Calculated properties

compound	symmetry	system	method	remark	surface energy [J/m2]
Nb<sub>5</sub>Ru<sub>6</sub>Pt(001) surface	Immm	6.3 Å slab	DFT-HSE06	doubtful: it includes the strain energy of another functional's geometry	2.91